DFT results

La,Si-codoped t-Hf0.5Zr0.5O2 (P42/nmc) with 12.5% La and 6.25% Si on the cation sublattice and 3.12% of O sites vacant for charge compensation, 0 GPa, Hf13Zr13La4Si2O62 quasirandom supercell, single configuration by DFT (PBEsol) (remark: the same calculation in r2SCAN+rVV10 missed its lab check; the tetragonal cell is distorted, and is tetragonal only on average) => relative energy with respect to the ferroelectric Pca2_1 phase -51.1 meV per formula unit
underdense amorphous InGaZnO4 of density 4.75 g/cm³, Zn atom (bonded to 3 O; to 4 O without the defect; 2.47 Å from the defect) at an O vacancy (charge 0; the missing O was bonded to 2 In and 1 Zn; nearest metals In at 2.1 Å, In at 2.2 Å, Zn at 2.5 Å, Zn at 2.8 Å and Zn at 3.6 Å) by HSE06 on r2SCAN geometries (remark: such values missed their lab check; a learned potential made the glass) => zinc-67 quadrupolar coupling C_Q 58.3 MHz
Si4O5N2 with an amorphous structure, one CO molecule, site of lowest insertion energy in one supercell, nearest atom of the unperturbed glass 2.68 Å from its center, tightest contact C–O 2.64 Å, thermal motion neglected by r2SCAN+rVV10 (remark: a learned potential made the glass; for the intact gas, which may also react with the glass) => molecular Bader charge -0.01 e, molecular bond length d 1.136 Å, max. glass-atom displacement 0.10 Å, strain energy of the glass network 0.04 eV
the aqueous conversion of [Ge(HPO4)(OH)3]⁻ (tetrahedral, singlet, ligand bound by 1 phosphoryl O, protonated at phosphoryl O) to [Ge(H2PO4)(OH)4]⁻ (trigonal bipyramidal, singlet, ligand bound by 1 phosphoryl O, protonated at phosphoryl O ×2), balanced by liquid water; ligand, in any protonation state: phosphate by LC-ωPBE-D3(BJ)/SMD//B3LYP-D4 with no outer waters (remark: not checked against measurements) => standard Gibbs energy change at 25 °C 7.8 kJ mol⁻¹
diamond cubic silicon in Fd-3m, No. 227, Au on a lattice site, q = -1, defect density 1×10²⁰ cm⁻³, without phonon-carrier scattering by r2SCAN + T-matrix and Boltzmann transport (remark: this method missed its lab check on dopants that give free carriers; rough, as its electronic state depends on the k-points; sensitive to a small gap between the defect's levels) => mean phonon-defect scattering rate at 1 THz (mass perturbation only) 1.3 ns⁻¹, mean phonon-defect scattering rate at 1.5 THz (mass perturbation only) 12 ns⁻¹, mean phonon-defect scattering rate at 2 THz (mass perturbation only) 140 ns⁻¹, mean phonon-defect scattering rate at 3 THz (mass perturbation only) 150 ns⁻¹, mean phonon-defect scattering rate at 4 THz (mass perturbation only) 76 ns⁻¹, mean phonon-defect scattering rate at 6 THz (mass perturbation only) 74 ns⁻¹
bare W(110), reaction [C4H7O]* + HfCl4 → Cl* + [C4H7O]HfCl3* at a full inhibitor layer of butanoic acid (bound by nPrCOOH → C4H7O* + O* + ½ H2; 4.0 per nm²), 1.48 nm² cell, gas at 10 Pa by transition-state theory on optB88-vdW//r2SCAN+rVV10 (remark: not checked against measurements; the product can fall back, so it assumes a further step that takes 1 s; with estimated vibrations) => log10 of the net rate per site in s⁻¹ at 150 °C, for this reaction in the absence of competing ones -7.2, log10 of the net rate per site in s⁻¹ at 250 °C, for this reaction in the absence of competing ones -8.5, log10 of the net rate per site in s⁻¹ at 350 °C, for this reaction in the absence of competing ones -9.3
a-HfO2 with an OH site density of 6.7 sites/nm², reaction WCl5 → WCl4* + Cl*, 1.19 nm² supercell, gas pressure 10 Pa by transition-state theory on rev-vdW-DF2//r2SCAN+rVV10 (remark: this method missed its lab check on sticking probabilities; a higher saddle may lie on the way; includes a rearrangement of the surface; one patch of a glass that a learned potential made; other bonds change too; the product can fall back, so it assumes a further step that takes 1 s) => log10 of the net rate per site in s⁻¹ at 150 °C, for this reaction in the absence of competing ones 4.1, log10 of the net rate per site in s⁻¹ at 250 °C, for this reaction in the absence of competing ones 3.9, log10 of the net rate per site in s⁻¹ at 350 °C, for this reaction in the absence of competing ones 3.6, log10 of the net rate per site in s⁻¹ at 450 °C, for this reaction in the absence of competing ones 3.2
transition state of the gas-phase ligand exchange IrCp(CO)2 + AlH3 → IrH(CO)2 + AlH2Cp, reaction step 1 of 2 on the singlet potential energy surface by ωB97X-D3(BJ) => length of the Ir–C bond that is cleaved in the reaction 2.15 Å, MBO(Ir–C) for the bond broken during the reaction 1.61, length of the Al–H bond that is cleaved in the reaction 1.61 Å, MBO(Al–H) for the bond broken during the reaction 0.83, Ir–H separation for the bond created by the reaction 2.29 Å, Ir-H Mayer bond order (bond formed by the reaction) 0.08
Al(CH3CH(CH2)CH3)3Cl on Al/Rh-terminated RhAl(110) by optB88-vdW//rev-vdW-DF2 (remark: the same calculation in rev-vdW-DF2 missed its lab check) => formation energy referenced to solid Al and gas-phase CH4, HCl and H2 4.76 eV
single Na atom on freestanding monolayer h-BN with one N vacancy by HSE06+rVV10 on r2SCAN+rVV10 geometries (remark: the same calculation in r2SCAN+rVV10 missed its lab check) => −ΔE_ads at the most stable site, relative to the free atom 0.97 eV, energy at the penetration transition state, referenced to the free atom 3.78 eV, lowest-energy-site energy with respect to an adatom on the pristine monolayer -0.84 eV, energy relative to an adatom on the pristine sheet at the transition state for passing through 3.91 eV
Ru at the Σ11 (113)[1-10] symmetric tilt grain boundary in fcc Ir, substituting for Ir, 1.17 solute atoms per nm² by LAK + Landauer transport (remark: the same calculation in r2SCAN missed its lab check on pure metals' clean boundaries; the solute hardly binds there; the solute's site lies off the boundary plane; may not be converged) => additional specific resistance due to the solute 0.006 fΩ m², AR 0.305 fΩ m², average probability of electron reflection 37.9 %, area-normalised Landauer conductance, G/A 1.244 ×10¹⁵ S/m²
gas-phase dissociative ionization e⁻ + Ni(MeCp)H → NiH + MeCp⁺ + 2 e⁻ by ωB97M-V//ωB97X-D3(BJ) (remark: not checked against measurements; a ground state's spin is unsure) => thermochemical threshold Eth(0 K) 10.65 eV
SiCl3CH3 on δ-Ni2Si(100), Ni-terminated, in the b < a < c axis setting by r2SCAN+rVV10//rev-vdW-DF2 (remark: the same calculation in rev-vdW-DF2 missed its lab check) => binding energy to the surface (negative if bound) -1.26 eV, E_f (vs. CH4(g), SiH4(g), HCl(g), H2(g)) -3.75 eV
the reaction Mo(C6H6)2(g) + 2 SiCl4(g) + 4 H2(g) → MoSi2(s) + 2 C6H6(g) + 8 HCl(g) by r2SCAN+rVV10//rev-vdW-DF2 (remark: this method missed its lab check, putting depositions too far uphill) => electronic energy of reaction 3.32 eV, reaction free energy at 200 °C with each gas at 1 bar 1.02 eV, reaction free energy at 300 °C with each gas at 1 bar 0.53 eV, reaction free energy at 400 °C with each gas at 1 bar 0.05 eV
dipolar dissociation (DD) channel e⁻ + Pb(OH)4 → [OH]⁻ + [Pb(OH)3]⁺ + e⁻ (gas phase) by ωB97M-V//ωB97X-D3(BJ) (remark: not checked against measurements) => thermochemical threshold Eth(0 K) 9.49 eV
*Al(N(CH3)2)3Cl → *Al(N(CH3)2)2Cl + *N(CH3)2 on Al3Sc(111) (Al/Sc termination) by r2SCAN+rVV10//rev-vdW-DF2 (remark: the same calculation in rev-vdW-DF2 missed its lab check) => activation energy from the adsorbed reactant 0.61 eV
gas-phase reaction Pb(OiPr)4 → Pb(OiPr)3 + OiPr by a collision-limit estimate on r2SCAN-D4//PBE0-D3(BJ) (remark: not checked against measurements) => upper limit of log10 k∞ (k∞ in s⁻¹) at 200 °C 2.7, upper limit of log10 k∞ (k∞ in s⁻¹) at 300 °C 5.9, upper limit of log10 k∞ (k∞ in s⁻¹) at 400 °C 8.1
clean Al(111) surface, surface Al atom (bonded to 8 Al, and to Mo of the adsorbate; 0.1 Å above the adsorbate-free surface's top heavy atom) beside the adsorbed product of the step MoCl4* → MoCl3* + Cl* (earlier: MoCl5 dissociates at its bond to Cl), θ = 0.91 nm⁻² by PBEsol ΔSCF on r2SCAN+rVV10 geometries (remark: its lab check passed, but had no case like this; the product may have lower forms) => Al 2p3/2 XPS peak position on a Fermi-referenced binding-energy scale calibrated with one measured line 72.33 eV, Al 2p3/2 relative binding energy (substrate line set to zero) -0.31 eV
a-Si3N4 with 4.3 NH2/nm² and 4.3 NH/nm², reaction NH2* + butanal → N=C4H8* + H2O, lateral cell area: 1.16 nm² by optB88-vdW//r2SCAN+rVV10 (remark: not checked against measurements; its edge-sharing tetrahedra may be unusually reactive; one patch of a glass that a learned potential made; the slab has a lower form) => energy change of reaction from isolated reactants to adsorbed products -0.54 eV, ΔE, separated reactants → separated products 0.04 eV, energy cost of desorbing the volatile by-product 0.58 eV
tetragonal YC2 in I4/mmm by DFT (PBEsol) (remark: not checked against measurements) => a-axis Drude plasma energy squared 43.5 eV², c-axis Drude plasma energy squared 62.8 eV²
P impurity in a Σ3 [1-10](112) symmetric tilt boundary of FCC Rh, interstitial solute, N/A = 5.65 nm⁻² by PBEsol + Landauer transport (remark: the same calculation in r2SCAN missed its lab check on pure metals' clean boundaries; may not be converged) => additional specific resistance due to the solute 0.099 fΩ m², AR 0.485 fΩ m², average probability of electron reflection 52.7 %, area-normalised Landauer conductance, G/A 1.087 ×10¹⁵ S/m²
gaseous ZrCl3(acac)⁻, doublet, anion of: (acetylacetonato)trichlorozirconium by ωB97X-D3(BJ) => Hirshfeld spin population on the acetylacetonato ligand 0.89
aqueous cleavage of the Si-C bond of SiF-CH2 at a corner of the cage Si4(CH2)6, whose other corners bear H (a cluster model of SiC) by water, 3 additional explicit water molecules, pure water, associative mechanism by LC-ωPBE-D3(BJ)/SMD//B3LYP-D4 (remark: this method missed its lab check) => free energy of the pre-reaction complex with respect to the isolated reactants at 25 °C 21.6 kJ mol⁻¹, ΔG‡(TS1) vs. separated reactants (Si–O formation, 25 °C) 129.2 kJ mol⁻¹, ΔG(INT1, adduct) at 25 °C relative to separated reactants 119.4 kJ mol⁻¹, Gibbs free energy of the second intermediate (adduct) relative to the separated reactants at 25 °C 154.0 kJ mol⁻¹, Gibbs energy of the third transition state relative to the separated reactants (Si-C breaks and H transfer, 25 °C) 197.0 kJ/mol, Gibbs energy ΔG of the post-reactive complex relative to the reactants at infinite separation (25 °C) -50.4 kJ mol⁻¹
oxygen vacancy near the a-SiO2/a-InGaZnO4 interface, 2.2 Å into the amorphous InGaZnO4 from interface 1, total charge 0, reaction: the O vacancy + H2 → 2 H on its cations by RPBE (remark: one path at one site in one model; may include a change elsewhere in the stack; not checked against measurements) => ΔEIS vs. neutral site + H2(g) 0.71 eV, ETS relative to neutral site + H2(g) 1.38 eV, EFS relative to neutral site + H2(g) 0.77 eV